Co3Ni2Si10 [Immm]
functional: r2SCAN
density of states within about 0.4 eV of the Fermi level: 0.208 states/eV per atom